- Ca3Pd3Hg (Cmcm): DFT-r2SCAN magnetic moment 0.00 μB per atom
- CaBe7Sn8Sb16 (#82): HSEsol magnetic moment 0.00 μB per atom
- Cu24SbP7Se16S16 (#8): r²SCANh magnetic moment 0.00 μB per atom
- La27Pt17Cu (P1): DFT-r2SCAN magnetic moment 0.00 μB per atom
- Hf14ZrTaO32 (#1): DFT-r2SCAN (remark: the magnetic order is undecided) magnetic moment 0.02 μB per atom
- Au6InAl2 (#15): DFT-r2SCAN magnetic moment 0.00 μB per atom
- Al4As2O9 (#55): DFT-r2SCAN magnetic moment 0.00 μB per atom
- La2SeF4 (#166): DFT-r2SCAN magnetic moment 0.00 μB per atom
- TaO (tantalum monoxide) (#221): DFT-r2SCAN magnetic moment 0.00 μB per atom
- Nb6RuZn (#200): DFT-r2SCAN magnetic moment 0.00 μB per atom
- D019 WIr3 (P63/mmc): r²SCAN+rVV10 magnetic moment 0.00 μB per atom
- NbZn3Ga3 (#166): DFT-r2SCAN magnetic moment 0.00 μB per atom